r²SCAN run on La11In6Si4 in I4/mmm finished: electrons per atom (filled shells, In 5p) = 2.1, band centre from the Fermi level (filled shells, In 5p) = -1.48 eV, electrons per atom (filled shells, Si 3p) = 3.0, band centre from the Fermi level (filled shells, Si 3p) = -1.51 eV
r²SCAN run on ScVRu2 in P4/mmm finished: electrons per atom (filled shells, Sc 3d) = 1.9, band centre from the Fermi level (filled shells, Sc 3d) = -2.50 eV, electrons per atom (filled shells, V 3d) = 3.7, band centre from the Fermi level (filled shells, V 3d) = -2.89 eV, electrons per atom (filled shells, Ru 4d) = 7.4, band centre from the Fermi level (filled shells, Ru 4d) = -2.96 eV
r2SCAN+rVV10 run on K3YSb2Te6 in C2/m finished: electrons per atom (filled shells, Te 5s) = 1.8, band centre from the valence band top (filled shells, Te 5s) = -10.35 eV, electrons per atom (filled shells, Te 5p) = 4.7, band centre from the valence band top (filled shells, Te 5p) = -1.74 eV
r2SCAN+rVV10 run on LaBi2Cu2O4Se2 in I4/mmm finished: electrons per atom (filled shells, Bi 6p) = 1.5, band centre from the Fermi level (filled shells, Bi 6p) = -4.50 eV, electrons per atom (filled shells, Cu 3d) = 9.7, band centre from the Fermi level (filled shells, Cu 3d) = -2.34 eV, electrons per atom (filled shells, O 2p) = 4.9, band centre from the Fermi level (filled shells, O 2p) = -3.28 eV
r2SCAN+rVV10 run on AgInSiSe4 in I-4 finished: electrons per atom (filled shells, Se 4p) = 4.5, band centre from the valence band top (filled shells, Se 4p) = -2.46 eV
r2SCAN+rVV10 run on Sr3Se2I2 in C2/m finished: electrons per atom (filled shells, Se 4p) = 5.5, band centre from the valence band top (filled shells, Se 4p) = -0.76 eV, electrons per atom (filled shells, I 5p) = 5.7, band centre from the valence band top (filled shells, I 5p) = -1.92 eV
r2SCAN+rVV10 run on ordered BBr2Cl in Pm finished: electrons per atom (filled shells, B 2p) = 2.1, electrons per atom (filled shells, Br 4p) = 5.1, band centre from the valence band top (filled shells, Br 4p) = -1.79 eV, electrons per atom (filled shells, Cl 3p) = 5.2, band centre from the valence band top (filled shells, Cl 3p) = -2.69 eV
r²SCAN run on CaLa2Zn2 in P4/mbm finished: electrons per atom (filled shells, La 5d) = 2.8, band centre from the Fermi level (filled shells, La 5d) = -1.21 eV, electrons per atom (filled shells, La 4f) = 0.1, band centre from the Fermi level (filled shells, La 4f) = -0.78 eV, electrons per atom (filled shells, Zn 3d) = 9.9, band centre from the Fermi level (filled shells, Zn 3d) = -7.13 eV
r²SCAN run on ZrNi3Si2 in P6/mmm finished: electrons per atom (filled shells, Zr 4d) = 3.2, band centre from the Fermi level (filled shells, Zr 4d) = -2.51 eV, electrons per atom (filled shells, Ni 3d) = 8.8, band centre from the Fermi level (filled shells, Ni 3d) = -2.71 eV, electrons per atom (filled shells, Si 3p) = 3.1, band centre from the Fermi level (filled shells, Si 3p) = -4.59 eV
r²SCAN run on Mg2Ni3Zn in R-3m finished: electrons per atom (filled shells, Ni 3d) = 9.0, band centre from the Fermi level (filled shells, Ni 3d) = -1.63 eV, electrons per atom (filled shells, Zn 3d) = 10, band centre from the Fermi level (filled shells, Zn 3d) = -7.40 eV
r²SCAN run on Re3Tc in P63/mmc finished: electrons per atom (filled shells, Re 5d) = 5.9, band centre from the Fermi level (filled shells, Re 5d) = -2.96 eV, electrons per atom (filled shells, Tc 4d) = 6.1, band centre from the Fermi level (filled shells, Tc 4d) = -2.74 eV
r²SCAN run on Sc2InN in R-3m finished: electrons per atom (filled shells, N 2p) = 4.2, band centre from the Fermi level (filled shells, N 2p) = -4.15 eV
r²SCAN run on Ba4LaPd3O12 in C2/m finished: electrons per atom (filled shells, Pd 4d) = 7.8, band centre from the Fermi level (filled shells, Pd 4d) = -3.87 eV, electrons per atom (filled shells, O 2p) = 5.0, band centre from the Fermi level (filled shells, O 2p) = -2.17 eV
r²SCAN run on Ca2Ir3PtGa4 in P-4m2 finished: electrons per atom (filled shells, Ir 5d) = 8.3, band centre from the Fermi level (filled shells, Ir 5d) = -2.53 eV, electrons per atom (filled shells, Pt 5d) = 9.0, band centre from the Fermi level (filled shells, Pt 5d) = -3.64 eV, electrons per atom (filled shells, Ga 4s) = 1.2, band centre from the Fermi level (filled shells, Ga 4s) = -7.06 eV
r²SCAN run on LaCeCu2Ge2 in P-3m1 finished: electrons per atom (filled shells, La 5d) = 2.0, band centre from the Fermi level (filled shells, La 5d) = -2.56 eV, electrons per atom (filled shells, La 4f) = 0.2, band centre from the Fermi level (filled shells, La 4f) = -1.73 eV, electrons per atom (filled shells, Ce 5d) = 2.1, band centre from the Fermi level (filled shells, Ce 5d) = -2.60 eV
r²SCAN run on Ba2ZnIn in P4/mmm finished: electrons per atom (filled shells, Ba 5p) = 6.0, band centre from the Fermi level (filled shells, Ba 5p) = -14.11 eV, electrons per atom (filled shells, Zn 3d) = 10, band centre from the Fermi level (filled shells, Zn 3d) = -7.25 eV, electrons per atom (filled shells, In 5s) = 1.7, band centre from the Fermi level (filled shells, In 5s) = -5.00 eV